beta-Si3N4 [P63/m], Hf on Si's site next to Mg on Si's site, charge -1, spin 1/2, about Cs symmetry, nucleus: N with 3 Si at 1.72 to 1.74 Å, 2.73 Å from the atom with the most spin, mean of 2 alike / HSE06 / site-projected net spin of p character (PAW sphere) 0.014 electrons